Compound & Space group & Functional & Result \\
\hline
KNdSiS$_{4}$ & #4 & r2SCAN+rVV10 shifted to the HSE06 gap & long-wavelength refractive index 2.17; optical permittivity ε$_{opt}$ 4.70; RI at 589 nm 2.25; long-wavelength birefringence 0.072; Δn(589 nm) 0.086; reciprocal dispersive power 20 \\
Tl$_{2}$BrF$_{3}$ & #12 & r2SCAN+rVV10 shifted to the HSE06 gap & long-wavelength refractive index 1.91; optical permittivity ε$_{opt}$ 3.64; RI at 589 nm 1.99; long-wavelength birefringence 0.257; Δn(589 nm) 0.313; reciprocal dispersive power 11 \\
Np$_{2}$Zr$_{2}$O$_{5}$Se$_{2}$ & #139 & r2SCAN shifted to the HSE06 gap & long-wavelength refractive index 2.47; optical permittivity ε$_{opt}$ 6.08; RI at 589 nm 2.54; long-wavelength birefringence 0.137; Δn(589 nm) 0.131; direct-transition absorption onset at α = 1 × 10⁴ cm⁻¹ 1.56 eV \\
C$_{6}$H$_{16}$Cu$_{2}$F$_{4}$N$_{2}$O$_{6}$P$_{2}$ & #14 & r2SCAN+rVV10 shifted to the HSE06 gap & long-wavelength refractive index 1.53; optical permittivity ε$_{opt}$ 2.33; RI at 589 nm 1.54; long-wavelength birefringence 0.028; Δn(589 nm) 0.032; reciprocal dispersive power 73 \\
BaSn$_{2}$O$_{3}$ & #5 & r2SCAN shifted to the HSE06 gap & long-wavelength refractive index 2.22; optical permittivity ε$_{opt}$ 4.92; RI at 589 nm 2.42; long-wavelength birefringence 0.047; Δn(589 nm) 0.126; direct-transition absorption onset at α = 1 × 10⁴ cm⁻¹ 2.66 eV \\
C$_{10}$H$_{10}$F$_{3}$NO$_{7}$ & #2 & r2SCAN+rVV10 shifted to the HSE06 gap & long-wavelength refractive index 1.58; optical permittivity ε$_{opt}$ 2.51; RI at 589 nm 1.60; long-wavelength birefringence 0.098; Δn(589 nm) 0.103; reciprocal dispersive power 60 \\
BaNiCr$_{2}$O$_{8}$ & #148 & r2SCAN+U shifted to the HSE06 gap & long-wavelength refractive index 2.18; optical permittivity ε$_{opt}$ 4.75; RI at 589 nm 2.28; long-wavelength birefringence 0.071; Δn(589 nm) 0.084; reciprocal dispersive power 16 \\
DyTmO$_{2}$(OH)$_{2}$ & #6 & r2SCAN shifted to the HSE06 gap & long-wavelength refractive index 1.83; optical permittivity ε$_{opt}$ 3.35; RI at 589 nm 1.85; long-wavelength birefringence 0.048; Δn(589 nm) 0.049; reciprocal dispersive power 53 \\